DFT results

CsRbAu (Pnma, no. 62) | r²SCAN, for the best-conducting or the mean polarisation | lowest plasmon energy for the most conductive or the average polarisation 2.16 eV
RaMo3Se3 (P63/m) | r²SCAN+rVV10 | ρ_calc 7.72 g/cm3 | energy relative to the most stable decomposition products 24 meV per atom | crystal binding energy relative to isolated atoms 4.92 eV per atom
PdIn2Sn2 (P4bm, no. 100) | DFT-r2SCAN | net spin moment 0.00 Bohr magnetons per atom
C3N4 (Cmcm, no. 63) | DFT-HSE06 | calculated minimum direct band gap 2.59 eV
CaPdH2 (P4/mmm, no. 123) | DFT-PBEsol | volume 11.7 Å³/atom
BaBeAlI7 (P1, no. 1) | r²SCAN, of the electrons alone, at long wavelengths | refractive index 1.899 | n_max − n_min 0.051
BaLuCuSe3 (Cmcm) | DFT-PBE | volume 25.5 Å³/atom
Li6SrIr3 (P-62m) | DFT-r2SCAN | volume 20.0 Å³/atom
YScAu2Si2 (P-6m2, no. 187) | DFT-r2SCAN | ρ_calc 8.57 g/cm3 | energy relative to the most stable decomposition products 31 meV per atom | crystal binding energy relative to isolated atoms 4.89 eV per atom | DOS at EF 0.16 per eV per atom
Ta3Be2 (P4/mbm, no. 127) | DFT-r2SCAN | volume 14.1 Å³/atom
LaSbTe (P4/nmm) | r²SCAN+rVV10 | volume 31.2 Å³/atom
TlPbOF (Pmn2_1, no. 31) | r²SCAN+rVV10 | volume 21.2 Å³/atom
chalcopyrite AgAlS2 (I-42d, no. 122) | DFT-HSE06 | calculated band-gap energy 3.20 eV; vs experimental value: band gap = 3.13 eV (chalcopyrite)
SrSnN2 (I-42d) | r²SCAN+rVV10 | volume 16.7 Å³/atom
TiCoZnAl (F-43m, no. 216) | r²SCAN+rVV10 | E_f -0.37 eV per atom
SbOBr (Pnma, no. 62) | DFT-HSE06 | calculated minimum direct band gap 3.34 eV
Mo2ReAlSi5 (Fmm2, no. 42) | time-dependent LDA | TDDFT principal electron energy-loss peak position 21.5 eV
BiThO3(IO3) (Pca21) | r²SCAN+D4 | net spin moment 0.00 Bohr magnetons per atom
CsCl-type FeSi | DFT-r2SCAN | E_f -0.27 eV per atom; vs experimental value: FeSi (cubic, P213): formation enthalpy = -80.4 kJ/mol
CsCaTaO4 (I-4, no. 82) | r²SCAN, of the electrons alone, at long wavelengths | refractive index 1.548 | n_max − n_min 0.001
K2(N3)I (P4/mbm, no. 127) | DFT-r2SCAN | volume 23.7 Å³/atom
CsTl2TaSe4 (I-42m, no. 121) | DFT-HSE06 | calculated band-gap energy 3.05 eV
CsScS3 (P2_1/c, no. 14) | DFT-r2SCAN | net spin moment 0.00 Bohr magnetons per atom
Hf2TiSiO8 (I-4m2, no. 119) | r²SCAN+rVV10 | net spin moment 0.00 Bohr magnetons per atom
RbScAs2O7 (P2_1/c, no. 14) | DFT-r2SCAN | total (electronic + ionic) dielectric constant 8.5
Lu2OsAu (Fm-3m, no. 225) | DFT-r2SCAN | phonon-limited resistivity at 300 K along the most conductive direction (r2SCAN) 7.69 μΩ-cm | r2SCAN electrical resistivity anisotropy ratio (max/min) 1 | Ziman resistivity ρe-ph at T = 77 K (r²SCAN) 1.57 μΩ-cm | temperature coefficient of resistivity (TCR) due to electron-phonon scattering at 300 K, calculated with r2SCAN 0.345 % per K | τ_Drude (300 K, r2SCAN) 18.7 fs | plasma energy ħω_p (r2SCAN) 5.83 eV
Ca4AsCl5 (R-3m) | r²SCAN with independent particles and HSE06's gap, where absorption reaches 1 per μm | photon energy at which the absorption coefficient reaches 1 μm⁻¹ 3.12 eV
TiTc2Al (Fm-3m, no. 225) | PBEsol, Reuss's bound at 300 K | bulk modulus in the Reuss approximation at 300 K calculated with the PBEsol functional 204 GPa
BaTaNbO6 (Pmc2_1, no. 26) | r²SCAN, for one domain at 0 K | absolute value of the piezoelectric charge constant d33 along the c axis 3.0 pC/N
CaI2·2H2O (C2/m, no. 12) | the Bethe-Salpeter equation (on r²SCAN's bands) | total oscillator strength of the first bright excitonic transition 1.21 per nm³ | energy of the lowest singlet exciton relative to the lowest triplet 191.1 meV | lowest bright exciton oscillator strength for optimally polarised light 3.6 per nm³ | Eb^BSE (lowest singlet exciton) 1.090 eV | first bright exciton energy above S1 0.000 meV
RbBe2F5 (P31m, no. 157) | DFT-r2SCAN | E_f -3.42 eV per atom
cubic ZrP | DFT-r2SCAN | min ω_opt(Γ) 310 cm⁻¹ | maximum phonon frequency ω_max at the Gamma point (no NAC) 310 cm⁻¹